DFT (PBEsol) predicts that Ti2Rh2AsP (No. 115) has a bulk modulus B0 of 181 GPa.
PBEsol+DMFT gives the (110) LiMoOsAl surface (No. 216) (d_slab = 8.5 Å) a maximum long-time d-shell magnetic moment in the paramagnetic phase of 0.210 Bohr magnetons, a maximum short-time (τ = 0) d-shell moment of 1.812 Bohr magnetons and a quasiparticle mass enhancement of 1.077.
hybrid DFT (HSE06) gives neutral Rh_{Yb} in C15 YbRh2 (24 atoms/cell) (remark: doubtful) a net spin magnetisation per cell of 5.714 Bohr magnetons.
DFT (r2SCAN) gives HfPt3Pd4 (No. 12) an average DOS within approximately ±0.4 eV of the Fermi level of 0.788 states/eV per atom.